DFT results

* GdYN2 (space group P4/mmm): LAK highest spin moment of any atom 6.724 μ_B